{"formula": "zinc blende GaP", "case": "Sn dopant on a P site (Sn_{P}), charge -1, atom: P with 4 Ga at 2.33 to 2.36 Å, 3.9 Å from the defect", "xc": "r²SCAN ΔSCF", "remark": "such values missed their lab check, which had only other elements; one k-point can split like atoms by about 0.3 eV", "binding-energy shift of the P 2p photoemission peak from its position in the defect-free material [eV]": -0.33, "P 2p initial-state CLS vs. defect-free bulk [eV]": -0.32, "final-state term of the P 2p CLS (referenced to the defect-free bulk) [eV]": -0.01}